Calculated properties

Calculations on Na₂CdGe in F4̄3m, no. 216 with DFT (LDA) yield a formation energy of -0.2 eV per atom.
Calculations on RhAl3 in P4/mmm with PET-OMat-S (machine-learned potential) yield a formation energy of -0.5 eV per atom.
With DFT (r2SCAN), we obtain for Na2MnV2O7 in P-421m a magnetic moment of 0.4 μB per atom.
With HSEsol, we obtain for InAlGa2N3P in Pm a calculated smallest direct gap of 0.573 eV.